formula; symmetry; functional; nearest neighbours (Ru–Si) [Å]; nearest neighbours (Y–Si) [Å]
Y2Ru3Si5; #72; r2SCAN meta-GGA; 2.37; 2.96